Simulation summary

MgLaAg2(10-10) in P6_3/mmc, 8.3 Å film
functional: PET-OMat-S (machine-learned potential)
specific surface energy: 0.9 J m⁻²

BaIn2Te4 in P4/nbm, V_Te[0] center, 28-atom cell
functional: DD-r2SCANH
calculated largest energy gap near the Fermi level: 1.607 eV
calculated E_LUMO − E_HOMO: 1.607 eV

CuGe2As3 in Imm2
functional: LDA
density of states within about 0.2 eV of the Fermi energy: 0.122 states/eV per atom

ordered Cd0.8Hg0.2S0.8Te0.2 in Cm
functional: r²SCAN
lattice parameter a: 14.11 Å
unit-cell parameter b: 4.267 Å
length of lattice vector c: 10.42 Å